formula  symmetry  system  theory  remark  result
TaNbMoCr  F4̄3m, no. 216  (110) surface, t_film = 8.9 Å  r2SCAN  -  near-Fermi-level density of states (DOS, window half-width ≈ 0.2 eV) 1.017 states/eV per atom
Ni3Sn  P63/mmc  (10-10) surface, 13.6 Å film  r2SCAN+rVV10  -  near-Fermi-level density of states (DOS, window half-width ≈ 0.2 eV) 0.875 states/eV per atom
LaZn₄  Cmcm, no. 63  (110) surface, t_film = 5.3 Å  HISS  doubtful  near-Fermi-level density of states (DOS, window half-width ≈ 0.2 eV) 0.419 states/eV per atom
CaAuGa  -  thin (100)-oriented layer, thickness: approx. 8 Å, indexing: ordered cell, substitution: Sr for outermost Ca  OFR2  -  near-Fermi-level density of states (DOS, window half-width ≈ 0.2 eV) 0.593 states/eV per atom
MgIn₂Ga  I4̄m2, no. 119  (110) surface, t_film = 8.8 Å  r2SCAN  -  near-Fermi-level density of states (DOS, window half-width ≈ 0.2 eV) 0.435 states/eV per atom
Zr3RhPd2Al3  P-62m  -  HSE06  -  near-Fermi-level density of states (DOS, window half-width ≈ 0.2 eV) 0.455 states/eV per atom
BaPdP  P63/mmc  (11-20) surface, 4.2 Å film  PBEsol  -  near-Fermi-level density of states (DOS, window half-width ≈ 0.2 eV) 1.048 states/eV per atom
ScZrRuCo  P4mm, no. 99  (110) surface, t_film = 6.7 Å  r2SCAN  -  near-Fermi-level density of states (DOS, window half-width ≈ 0.2 eV) 0.727 states/eV per atom; spin polarization near EF -14.82 %
InSbTe4  C2/m  (010) surface, 8.6 Å film  mBEEF  -  near-Fermi-level density of states (DOS, window half-width ≈ 0.2 eV) 0.387 states/eV per atom
Mg3Y3Pt2Al  P-62m  -  rVV10  -  near-Fermi-level density of states (DOS, window half-width ≈ 0.2 eV) 0.724 states/eV per atom
Mg₃Hf₂TaN₆  C2/m, no. 12  (100) surface, t_film = 6.6 Å  HSE06  -  near-Fermi-level density of states (DOS, window half-width ≈ 0.2 eV) 0.146 states/eV per atom
Rh₂Zn  I4/mmm, no. 139  (001) surface, t_film = 10.9 Å  r2SCAN+rVV10  -  near-Fermi-level density of states (DOS, window half-width ≈ 0.2 eV) 1.655 states/eV per atom
InGa₂Sn  P4/nmm, no. 129  -  PBEsol  doubtful  near-Fermi-level density of states (DOS, window half-width ≈ 0.2 eV) 0.520 states/eV per atom
GeP  R3̄m, no. 166  -  rVV10  -  near-Fermi-level density of states (DOS, window half-width ≈ 0.2 eV) 0.080 states/eV per atom
Pt2Pd2Sn  C2/m  (001) surface, 13.3 Å film  r2SCAN  -  near-Fermi-level density of states (DOS, window half-width ≈ 0.2 eV) 0.674 states/eV per atom
CaAs  P-62m  (10-10) surface, 18.0 Å film  r2SCAN  -  near-Fermi-level density of states (DOS, window half-width ≈ 0.2 eV) 0.153 states/eV per atom
Mg₈LaSb₆  R3̄, no. 148  (112̄0) surface, t_film = 8.1 Å  r2SCAN  -  near-Fermi-level density of states (DOS, window half-width ≈ 0.2 eV) 0.307 states/eV per atom
Ce₂Si₇  Cmmm, no. 65  -  PBEsol  -  near-Fermi-level density of states (DOS, window half-width ≈ 0.2 eV) 0.841 states/eV per atom
V4Au2CN  P-3m1  (10-10) surface, 7.6 Å film  r2SCAN  -  near-Fermi-level density of states (DOS, window half-width ≈ 0.2 eV) 0.743 states/eV per atom
V2Se3  P21/m  -  HSE06  -  near-Fermi-level density of states (DOS, window half-width ≈ 0.2 eV) 0.289 states/eV per atom
RbLiHgF₆  P312, no. 149  -  LDA  -  near-Fermi-level density of states (DOS, window half-width ≈ 0.2 eV) 1.103 states/eV per atom
BaInP  P4/nmm, no. 129  (100) surface, t_film = 11.3 Å  r2SCAN  -  near-Fermi-level density of states (DOS, window half-width ≈ 0.2 eV) 0.288 states/eV per atom
Ba2YS3  P-3m1  (10-10) surface, 14.4 Å film  HSE06  -  near-Fermi-level density of states (DOS, window half-width ≈ 0.2 eV) 0.226 states/eV per atom
CuIn  P6/mmm, no. 191  (101̄0) surface, t_film = 15.3 Å  r2SCAN  doubtful  near-Fermi-level density of states (DOS, window half-width ≈ 0.2 eV) 0.355 states/eV per atom